Simulation summary

VMoTiO6(100) surface (space group No. 102), t_film = 7.0 Å / HISS / calculated band gap 1.82 eV
Ni3GeSe4(100) surface (space group No. 121), t_film = 5.4 Å / vdW-DF-cx / calculated band gap 0.00 eV
Sr5Au4Ge (space group P4/mmm) / HSE06 hybrid DFT / calculated band gap 0.00 eV
RuAsSe(100) surface (space group No. 14), t_film = 11.2 Å / DFT (PBEsol) / calculated band gap 0.31 eV
InAl5P2As3Sb (space group No. 25) / CAM-B3LYP / calculated band gap 4.13 eV
Ni6CdSrO8 (space group No. 200) / OFR2 / calculated band gap 0.00 eV
ZrCuTlSe3(110) surface (space group No. 63), t_film = 7.4 Å / HSE06 hybrid DFT / calculated band gap 2.01 eV
SnPd4 (space group No. 43) / HSE06 hybrid DFT / calculated band gap 0.00 eV
AgRbS3(001) surface (space group No. 15), t_film = 7.0 Å / HSE06 hybrid DFT / calculated band gap 2.78 eV
RuNi2Cu2Al5 (space group P4/mmm) / HSE06 hybrid DFT / calculated band gap 0.00 eV
PdRhY2(110) surface (space group No. 225), t_film = 9.7 Å / r²SCAN+SOC / calculated band gap 0.00 eV
AlCuRu4Mo2 (space group No. 166) / HSE06 hybrid DFT / calculated band gap 0.00 eV
HgCd3S2Te2(11-20) surface (space group No. 156), t_film = 10.9 Å / HSE06 hybrid DFT / calculated band gap 1.74 eV
Ag4Cd6Sr (space group No. 187) / HSE06 hybrid DFT / calculated band gap 0.00 eV
MgC2 (space group P42/mnm), (100) surface, 11.8 Å film / HSE06 hybrid DFT / calculated band gap 3.32 eV
zinc-blende cadmium selenide (space group No. 216) / BLYP / calculated band gap 0.39 eV [observed: band gap = 1.7 eV (zincblende, 300 K)]